At the DFT-r2SCAN level, HfMnB4 [P6/mmm] shows a modulus of the manganese nuclear quadrupole coupling e²Qq/h of 14.5 MHz, a frequency of the uppermost Mn NQR line of 4.36 MHz, a B-site V<sub>zz</sub> of 0.64 ×10²¹ V/m², a B-site field-gradient asymmetry parameter of 0.00, a modulus of the boron nuclear quadrupole coupling e²Qq/h of 0.632 MHz and a frequency of the uppermost B NQR line of 0.316 MHz.

According to DFT-r2SCAN, MgSn(BO3)2 [R-3] has a modulus of the oxygen nuclear quadrupole coupling e²Qq/h of 5.06 MHz and a frequency of the uppermost O NQR line of 1.39 MHz.

According to r2SCAN+rVV10, Ba<sub>2</sub>GaBi<sub>5</sub> [I4mm] has a modulus of the gallium nuclear quadrupole coupling e²Qq/h of 2.92 MHz and a frequency of the uppermost Ga NQR line of 1.46 MHz.

According to r2SCAN+rVV10, RbScSe2 [P63/mmc] has a modulus of the scandium nuclear quadrupole coupling e²Qq/h of 1.52 MHz, a frequency of the uppermost Sc NQR line of 0.325 MHz, a Se-site V<sub>zz</sub> of -1.10 ×10²¹ V/m² and a Se-site field-gradient asymmetry parameter of 0.00.

At the r2SCAN+rVV10 level, AlGeBr5 [Cc] shows a modulus of the germanium nuclear quadrupole coupling e²Qq/h of 93.9 MHz and a frequency of the uppermost Ge NQR line of 15.7 MHz.

At the DFT-r2SCAN level, BaPdZrS<sub>3</sub> [P2<sub>1</sub>/m] shows a modulus of the zirconium nuclear quadrupole coupling e²Qq/h of 26.7 MHz and a frequency of the uppermost Zr NQR line of 7.44 MHz.

At the DFT-r2SCAN level, pyrite-type magnesium peroxide shows a modulus of the oxygen nuclear quadrupole coupling e²Qq/h of 18.7 MHz and a frequency of the uppermost O NQR line of 5.61 MHz.

According to DFT-r2SCAN, Rb<sub>2</sub>NaCmF<sub>6</sub> [I4/m] has a modulus of the sodium nuclear quadrupole coupling e²Qq/h of 0.280 MHz and a frequency of the uppermost Na NQR line of 0.140 MHz.

At the r2SCAN+rVV10 level, LuInBr<sub>6</sub> [C2] shows a modulus of the indium nuclear quadrupole coupling e²Qq/h of 8.19 MHz and a frequency of the uppermost In NQR line of 1.35 MHz.

At the DFT-r2SCAN level, CaZn<sub>6</sub>Al [P4/mmm] shows a modulus of the aluminum nuclear quadrupole coupling e²Qq/h of 3.93 MHz and a frequency of the uppermost Al NQR line of 1.18 MHz.

At the DFT-r2SCAN level, CaLaY2S4 [P2/m] shows a modulus of the lanthanum nuclear quadrupole coupling e²Qq/h of 7.75 MHz and a frequency of the uppermost La NQR line of 1.63 MHz.

According to DFT-r2SCAN, ScV2Ni9 [P4/mmm] has a modulus of the vanadium nuclear quadrupole coupling e²Qq/h of 0.638 MHz and a frequency of the uppermost V NQR line of 0.137 MHz.

At the DFT-r2SCAN level, La<sub>2</sub>TaIr<sub>3</sub> [R-3m] shows a modulus of the tantalum nuclear quadrupole coupling e²Qq/h of 2099 MHz and a frequency of the uppermost Ta NQR line of 450 MHz.

According to r2SCAN+rVV10, C<sub>18</sub>H<sub>24</sub>CuN<sub>2</sub>O<sub>12</sub> [P-1] has a modulus of the copper nuclear quadrupole coupling e²Qq/h of 65.7 MHz and a frequency of the uppermost Cu NQR line of 33.0 MHz.

At the DFT-r2SCAN level, CoZnAs [P4/nmm] shows a modulus of the zinc nuclear quadrupole coupling e²Qq/h of 12.0 MHz, a frequency of the uppermost Zn NQR line of 3.61 MHz, an As-site V<sub>zz</sub> of -8.92 ×10²¹ V/m², an As-site field-gradient asymmetry parameter of 0.00, a modulus of the arsenic nuclear quadrupole coupling e²Qq/h of 67.1 MHz and a frequency of the uppermost As NQR line of 33.5 MHz.

According to DFT-r2SCAN, MnV2Te4 [C2/m] has a modulus of the vanadium nuclear quadrupole coupling e²Qq/h of 2.73 MHz and a frequency of the uppermost V NQR line of 0.585 MHz.

At the r2SCAN+rVV10 level, VHSeS [R3m] shows a modulus of the sulfur nuclear quadrupole coupling e²Qq/h of 5.68 MHz and a frequency of the uppermost S NQR line of 2.84 MHz.

According to DFT-r2SCAN, Ni<sub>9</sub>CuGa<sub>2</sub> [P4/mmm] has a modulus of the gallium nuclear quadrupole coupling e²Qq/h of 1.47 MHz and a frequency of the uppermost Ga NQR line of 0.737 MHz.

At the DFT-r2SCAN level, TaRuAs [P-6m2] shows a modulus of the ruthenium nuclear quadrupole coupling e²Qq/h of 11.2 MHz, a frequency of the uppermost Ru NQR line of 3.35 MHz, an As-site V<sub>zz</sub> of 10.2 ×10²¹ V/m², an As-site field-gradient asymmetry parameter of 0.00, a modulus of the arsenic nuclear quadrupole coupling e²Qq/h of 76.8 MHz and a frequency of the uppermost As NQR line of 38.4 MHz.

At the r2SCAN+rVV10 level, TlPbSbBr<sub>6</sub> [P-31c] shows a modulus of the antimony nuclear quadrupole coupling e²Qq/h of 2.85 MHz, a frequency of the uppermost Sb NQR line of 0.855 MHz, a Br-site V<sub>zz</sub> of 19.8 ×10²¹ V/m², a Br-site field-gradient asymmetry parameter of 0.97, a modulus of the bromine nuclear quadrupole coupling e²Qq/h of 148 MHz and a frequency of the uppermost Br NQR line of 84.9 MHz.

At the DFT-r2SCAN level, CuZn<sub>2</sub>MnSe<sub>4</sub> [I-42m] shows a modulus of the zinc nuclear quadrupole coupling e²Qq/h of 0.759 MHz, a frequency of the uppermost Zn NQR line of 0.228 MHz, a Mn-site V<sub>zz</sub> of -0.50 ×10²¹ V/m², a Mn-site field-gradient asymmetry parameter of 0.00, a modulus of the manganese nuclear quadrupole coupling e²Qq/h of 3.96 MHz and a frequency of the uppermost Mn NQR line of 1.19 MHz.

According to DFT-r2SCAN, SrRhPdAl<sub>5</sub> [Imm2] has a modulus of the palladium nuclear quadrupole coupling e²Qq/h of 19.8 MHz and a frequency of the uppermost Pd NQR line of 5.49 MHz.

At the DFT-r2SCAN level, Cu2Cr3SbS8 [R-3m] shows a modulus of the chromium nuclear quadrupole coupling e²Qq/h of 7.48 MHz, a frequency of the uppermost Cr NQR line of 3.75 MHz, a Sb-site V<sub>zz</sub> of 0.28 ×10²¹ V/m², a Sb-site field-gradient asymmetry parameter of 0.00, a modulus of the antimony nuclear quadrupole coupling e²Qq/h of 3.67 MHz and a frequency of the uppermost Sb NQR line of 1.10 MHz.

At the DFT-r2SCAN level, ordered Mg<sub>0.5</sub>Zn<sub>0.5</sub>O [Pmc2<sub>1</sub>] shows a modulus of the zinc nuclear quadrupole coupling e²Qq/h of 2.42 MHz and a frequency of the uppermost Zn NQR line of 0.691 MHz.